We ran r2SCAN on Sc-doped wurtzite AlN (41.7% of cations replaced), dopants in full columns along [0001] (Al28Sc20N48 cell at zero stress, uniform ferroelectric switching through the h-BN-like structure) (remark: the same calculation in r2SCAN+rVV10 missed its lab check; real films switch at far lower fields) and found that its forward intrinsic coercive field (maximum-slope estimate from the switching path) is 13.0 MV/cm and its intrinsic coercive field from the maximum slope of the switching path, backward is 12.6 MV/cm.
When Co ad-cluster of 5 atoms on Mo(110) (lowest in energy among the flat-lying isomers) is calculated with r2SCAN+rVV10 (remark: its magnetic state differs between methods), the d_min(Co-Co) in the cluster is 2.42 Å, the nearest-neighbour distance to surface Mo is 2.37 Å, the total Bader charge of the cluster is -0.94 e, the net Hirshfeld spin moment of the cluster is 9.6 μB and the cluster–support adhesion energy, E_adh (gas-phase cluster fixed in the adsorbed geometry as reference, positive for binding) is 13.98 eV.